First-principles data

| Compound | Symmetry | System | Functional | Remark | Result |
|---|---|---|---|---|---|
| Mn2IrRh2PtAl2 | P-4m2 | - | WC | - | magnetic moment per atom 1.11 Bohr magnetons per atom |
| MnNi7 | Im-3m | - | PBEsol | without LO-TO splitting | highest-frequency Γ mode without LO–TO splitting 300 cm^-1 |
| ordered Ga0.625Al0.375Te0.125Se0.875 | P3m1 | at 6 GPa | r²SCAN+D3(BJ) | - | computed bandgap 0.38 eV |
| Sn4Ge2S3Te3 | P2/m | at 6 GPa | PET-MAD-S 1.6 (machine-learned potential) | - | average volume per atom 24.5 A^3/atom |